Computed values

MoC (space group P63/mmc) by DFT (PBEsol) => E_f -0.12 eV atom⁻¹; vs experiment: MoC (phase not stated): formation enthalpy -2 kcal/mol, or -0.0434 eV/atom (298 K)
Pt7GeSi (space group P3m1) by MACE-MPA-0 (machine-learned potential) => E_f -0.25 eV atom⁻¹
Al2Sc3N5 (space group C2/m) by DFT (r2SCAN) (remark: doubtful: it includes the strain energy of another functional's geometry) => E_f -1.80 eV atom⁻¹
SnGe₃Si₈ (space group P3m1) by PBE+rVV10L (remark: doubtful: it includes the strain energy of another functional's geometry) => E_f 0.09 eV atom⁻¹
ordered Mg₀.₅Zn₀.₅O (space group P3m1) by DFT (r2SCAN) (remark: doubtful: it includes the strain energy of another functional's geometry) => E_f -2.29 eV atom⁻¹
beta-InSe by DFT-LDA (remark: doubtful: it includes the strain energy of another functional's geometry) => E_f -0.46 eV atom⁻¹; vs experiment: InSe (phase not stated): formation enthalpy -28.2 kcal/mol (298 K, combustion calorimetry)
NbGe2 (space group I4/mmm) by DFT (PBE) => E_f -0.29 eV atom⁻¹; vs experiment: NbGe2 (P6222): formation enthalpy -0.301 eV/atom (298 K)
Co2Ni2Ru (space group R-3m) by DFT (PBEsol) (remark: not the ground state) => E_f 0.13 eV atom⁻¹
BaSrBi4O12 (space group P2/m) by DFT (PBEsol) => E_f -1.44 eV atom⁻¹
YLuAl₂O₆ (space group I4̄2m) by DFT-LDA (remark: doubtful: it includes the strain energy of another functional's geometry) => E_f -3.62 eV atom⁻¹
Al₃B₅N₆P₂ (space group P3m1) by rVV10 => E_f -0.28 eV atom⁻¹
ordered Hf₀.₅Zr₀.₅O₂ (space group I4₁/a) by DFT (PBE) (remark: doubtful: it includes the strain energy of another functional's geometry) => E_f -3.48 eV atom⁻¹
YSc₃GaN₅ (space group I4mm) by DFT (PBEsol) => E_f -1.55 eV atom⁻¹
MoSnS3Se (space group P3m1) by DFT (r2SCAN) (remark: doubtful: it includes the strain energy of another functional's geometry) => E_f -0.47 eV atom⁻¹
Pd₄Al₃Ge (space group R3) by DFT (PBE) => E_f -0.77 eV atom⁻¹
ordered TiSi₀.₇₅Ge₀.₂₅ (space group P2/m) by DFT (PBEsol) => E_f -0.59 eV atom⁻¹